Calculated properties

CaSc4Sb5 [Immm] was studied in r2SCAN+rVV10, where its computed fundamental gap including spin–orbit effects equals 0.00 eV.

rhombohedral Rh2BiCaO6 [R3] was studied in r2SCAN, where its computed fundamental gap including spin–orbit effects equals 0.00 eV.

hexagonal Sn2V [P6222] was studied in r2SCAN, where its computed fundamental gap including spin–orbit effects equals 0.00 eV.

trigonal Sn2CaBa3O9 [P-3m1] was studied in r2SCAN, where its computed fundamental gap including spin–orbit effects equals 0.00 eV.

BaIr2BAs [I4mm] was studied in HSE06, where its computed fundamental gap including spin–orbit effects equals 0.00 eV.

LaNiPt2Al4 [R-3m] was studied in r2SCAN, where its computed fundamental gap including spin–orbit effects equals 0.00 eV.

hexagonal SnHgSr [P63mc] was studied in HSE06, where its computed fundamental gap including spin–orbit effects equals 0.00 eV.

Within r2SCAN, tetragonal Au2MnMg [P4/mmm] is found to have a computed fundamental gap including spin–orbit effects of 0.00 eV.

Within r2SCAN, tetragonal Sn9MgCa2 [P4/mmm] is found to have a computed fundamental gap including spin–orbit effects of 0.00 eV.

Within HSE06, half-Heusler BiPtSc is found to have a computed fundamental gap including spin–orbit effects of 0.00 eV.

Within r2SCAN, monoclinic Bi2Ti3Hf [C2/m] is found to have a computed fundamental gap including spin–orbit effects of 0.00 eV.

Within r2SCAN, tetragonal SnRu2Mg [P4/mmm] is found to have a computed fundamental gap including spin–orbit effects of 0.00 eV.